Task: estimate the SevenNet-l3i5 (machine-learned potential) result for a (0001)-oriented surface of Co₂Ru (P3̄m1, #164) (12.5 Å thick film).
Answer: surface energy 3.72 J/m2

Q: What does GGA-PBEsol give for a (110)-oriented surface of C₂TaV (P4/mmm, #123) (8.6 Å thick film)?
A: The surface energy is 1.59 J/m2.

Task: estimate the PET-OMat-S (machine-learned potential) result for a (010)-oriented surface of C₂CoY (Amm2, #38) (9.0 Å thick film).
Answer: surface energy 2.28 J/m2

Q: What does GGA-PBE give for a (010)-oriented surface of Ge₂MoSi₂W (Amm2, #38) (9.3 Å thick film)?
A: The surface energy is 1.87 J/m2.

Q: What does GGA-PBEsol give for a (112̄0)-oriented surface of CrFeSeTe (P3m1, #156) (5.8 Å thick film)?
A: The surface energy is 0.16 J/m2.

Task: estimate the GGA-PBE result for a (001)-oriented surface of Ga₂Ni₃Sb₂ (C2/m, #12) (15.4 Å thick film).
Answer: surface energy 0.56 J/m2

Q: What does PET-OMat-S (machine-learned potential) give for a (101̄0)-oriented surface of 2H-LiNbS₂ (P6₃/mmc, #194) (8.7 Å thick film)?
A: The surface energy is 1.28 J/m2.

Q: What does GGA-PBEsol give for a (0001)-oriented surface of D019 AlZr₃ (5.0 Å thick film)?
A: The surface energy is 1.82 J/m2.

Q: What does EAM (force field) give for a (112̄0)-oriented surface of AlCoNi (P3m1, #156) (6.5 Å thick film)?
A: The surface energy is 2.68 J/m2.

Q: What does PET-OMat-S (machine-learned potential) give for a (110)-oriented surface of FeMnTiV (P4mm, #99) (4.1 Å thick film)?
A: The surface energy is 2.49 J/m2.

Task: estimate the SevenNet-0 (machine-learned potential) result for a (010)-oriented surface of N₃Sc₂Y (Immm, #71) (7.0 Å thick film).
Answer: surface energy 1.15 J/m2

Q: What does DFT-LDA give for the (001) surface of Fe (Fm-3m) (3.4 Å film) (remark: doubtful)?
A: The surface energy is 4.08 J/m2.
In experiments on Fe (bcc, Im-3m), the mean surface energy is 2.1 J/m².

Q: What does PET-MAD-S 1.6 (machine-learned potential) give for the (001) surface of FeSi-type OsSi (P213) (11.9 Å film)?
A: The surface energy is 3.15 J/m2.

Task: estimate the GGA-PBE result for a (112̄0)-oriented surface of ordered GaP₀.₅As₀.₅ (P3m1, #156) (3.9 Å thick film) (remark: doubtful: it includes the strain energy of another functional's geometry).
Answer: surface energy 0.47 J/m2

Q: What does GGA-PBEsol give for a (112̄0)-oriented surface of CTaW (P3m1, #156) (6.1 Å thick film)?
A: The surface energy is 3.85 J/m2.

Q: What does PET-OMat-S (machine-learned potential) give for the (110) surface of Co (Fm-3m) (13.7 Å film)?
A: The surface energy is 2.50 J/m2.
Experimentally, Co (Fm-3m) has a mean surface energy of 2.282 J/m² (high temperature, near melting point).